- the aqueous cleavage of the Si-N bond of Si(OSi(OH)3)(OH)2-NHSiH3 (a cluster model of nitride with silica on it) by H3PO4 with H3O⁺, 3 further explicit waters, etchant at 1 mol/L, its parts already together, associative path: LC-ωPBE-D3(BJ)/SMD//B3LYP-D4 (remark: this method missed its lab check) Gibbs free energy of the reactant complex relative to the separated reactants at 25 °C 13.5 kJ mol⁻¹, ΔG_TS1 relative to the sum of the isolated reactants (Si–O bond making, T = 25 °C) 26.9 kJ mol⁻¹, ΔG(INT) vs. separated reactants (adduct, 25 °C) -2.0 kJ mol⁻¹, free energy of the second transition state (Si–N bond breaking) relative to the isolated reactants at 25 °C 13.2 kJ mol⁻¹, ΔG of the product complex vs. separated reactants (25 °C) -47.0 kJ mol⁻¹
- HCl-mediated Sn–O bond scission in the SnO model cluster Sn(OH)-OSnOH in water, 3 additional explicit water molecules, 1 M preassociated etchant, incoming ligand binds to the metal first: r2SCAN-D4/SMD//B3LYP-D4 (remark: this method missed its lab check; includes the metal's uptake of water; the metal may hold too few waters; forms with a further bridge, which can be much lower, were left out) Gibbs free energy of the reactant complex relative to the separated reactants at 25 °C -122.7 kJ mol⁻¹, first-step Gibbs energy barrier relative to the infinitely separated reactants (Sn–Cl bond making, Sn–O bond breaking and H transfer, 25 °C) -120.5 kJ mol⁻¹, free energy at 25 °C of the intermediate with the bond unbroken and a new non-aqua ligand on the metal centre, relative to the isolated reactants -127.1 kJ mol⁻¹, ΔG of the product complex vs. separated reactants (25 °C) -116.7 kJ mol⁻¹
- aqueous oxidation of the Si-Si bond of SiH2(NH2)-SiH3 (a cluster model of silicon-rich nitride) by H2O2, extra explicit H2O: 3, etchant: 1 mol/L, reaction type: multistep oxidation: LC-ωPBE-D3(BJ)/SMD//B3LYP-D4 (remark: this method missed its lab check) Gibbs free energy of the reactant complex relative to the separated reactants at 25 °C 16.9 kJ mol⁻¹, relative Gibbs free energy of Int1 (bond unbroken, 25 °C, separated reactants = 0) 50.7 kJ mol⁻¹, second-transition-state Gibbs free energy relative to the reactant asymptote, Si-O forms and Si-O breaks, 25 °C 62.0 kJ mol⁻¹, G_rel of intermediate 2 (adduct, 25 °C, reference: reactants at infinite separation) -15.1 kJ mol⁻¹, Gibbs energy of the third transition state relative to the separated reactants (2 Si-O bonds form, Si-Si breaks and O-O breaks, 25 °C) 72.0 kJ/mol, ΔG of the product complex vs. separated reactants (25 °C) -535.0 kJ mol⁻¹
- Si(CH2OH)(OH)2-OSiH3 cluster (modelling a low-k film or a silane monolayer) undergoing H3O⁺-assisted hydrolysis of its Si-O bond in water, associative pathway, 3 additional explicit waters, etchant concentration 1 mol/L: LC-ωPBE-D3(BJ)/SMD//B3LYP-D4 (remark: this method missed its lab check; probably too high, as the hydronium must stay beside the bond) Gibbs free energy of the reactant complex relative to the separated reactants at 25 °C 24.1 kJ mol⁻¹, ΔG(INT) vs. separated reactants (adduct, 25 °C) 81.5 kJ mol⁻¹, ΔG of the product complex vs. separated reactants (25 °C) 50.6 kJ mol⁻¹